gaseous SiBr⁻, triplet, anion of: bromosilylidyne radical by ωB97M-V//ωB97X-D3(BJ) (remark: the singlet is spin-contaminated, so the true gap is probably about twice this) -> electronic energy of the singlet state with respect to the triplet state 0.29 eV